DFT results

Compound; Symmetry; Case; Method; Remark; Result; observed
ScFeC2; Amm2; +0.8% biaxial strain in the (001) plane; DFT (LDA); -; "mL (most magnetic element) 0.021 μB; E(ε) − E(0) 1.160 meV per atom; mean in-plane stress σ∥ (positive = tensile) 2.425 GPa"; -
Mg4Nb2O9; P3; -; DFT-r2SCAN; doubtful; electron effective mass 5.32 m₀; -
Ti5Al3; #140; -; EAM (force field); -; minimum optical phonon frequency ω_min at the Γ point (imaginary modes negative) 35.50 cm⁻¹; -
Ag2ZnSiTe4; #121; -; DFT-r2SCAN; -; "length of lattice vector a 6.088 Å; c-axis lattice parameter 12.92 Å; density ρ 5.684 g cm⁻³; average nearest-neighbor distance 2.622 Å"; -
MgLuNi2P2; #164; fixed MgLaNi2P2 cell; SevenNet-l3i5 (machine-learned potential); -; "Hill-averaged shear modulus GH 36.15 GPa; VRH-averaged elastic modulus E 92.92 GPa; c11 195.6 GPa; c12 83.93 GPa; c13 57.61 GPa; c33 51.30 GPa"; -
Au2Se; #63; -; DFT-PBEsol; -; "density ρ 11.82 g cm⁻³; average nearest-neighbor distance 2.525 Å; length of lattice vector a 4.431 Å; unit-cell parameter b 8.195 Å; c-axis lattice parameter 7.316 Å; average distance from the Au site to its first coordination shell 2.714 Å"; -
Bi4S2TeSeCl4; #8; -; rev-vdW-DF2; -; electron effective mass 0.55 m₀; -
C10H14N4NiO10; #2; at a pressure of 2 GPa; rVV10; doubtful; reciprocal of the direction-averaged inverse hole effective mass 7.638 m₀; -
Zr2PtNiSi4; #6; (100) biaxial strain, ε = +1.5%; PET-OMat-S (machine-learned potential); -; average volume per atom 16 A^3/atom; -
AgI3; R-3m; at 1.5 GPa; DFT-r2SCAN; -; "length of lattice vector a 4.359 Å; c-axis lattice parameter 27.09 Å; density ρ 5.460 g cm⁻³; average nearest-neighbor distance 2.933 Å; min. I–1NN distance 2.917 Å; longest center-to-vertex distance in the I coordination polyhedron 2.981 Å"; -
GaBr2I; #12; -; MACE-MPA-0+D3(BJ) (machine-learned potential); -; E_f -1.0 eV atom⁻¹; -
ZnS; #160; fixed ZnSe cell; DFT-HSE06; -; calculated band gap 2.6 eV; unstrained ZnS (phase not stated): band gap 3.68 eV (300 K)
InGaMgS4; #160; -; SevenNet-l3i5 (machine-learned potential); -; compression modulus 65 GPa; -
Ca2MnZnO2SeS; P3m1; -; MACE-MPA-0 (machine-learned potential); -; "c44 30.92 GPa; VRH Poisson's ratio 0.300; longitudinal wave speed cL in a polycrystal 5.236 km s⁻¹; transverse sound velocity vt of the polycrystalline aggregate 2.800 km s⁻¹; Debye temperature derived from elastic moduli 348.7 K"; -
C10H8N6; #4; at a pressure of 1.5 GPa; r2SCAN+D3(BJ); doubtful; electron effective mass 5.70 m₀; -
Ru4Cu2NiAl7; #12; -; PET-OMat-S (machine-learned potential); -; "Hill-averaged shear modulus GH 78.19 GPa; VRH-averaged elastic modulus E 203.0 GPa; VRH Poisson's ratio 0.298; longitudinal wave speed cL in a polycrystal 6.236 km s⁻¹; transverse sound velocity vt of the polycrystalline aggregate 3.343 km s⁻¹; Debye temperature derived from elastic moduli 470.2 K"; -